Computed values

[r2SCAN+rVV10] Li₂B₂Se₅(110) slab (C2/c, monoclinic): E_surf = 0.51 J m⁻²
[PBEsol] NaCl-type ScSb: shear elastic modulus = 38 GPa, Young's modulus of elasticity = 96 GPa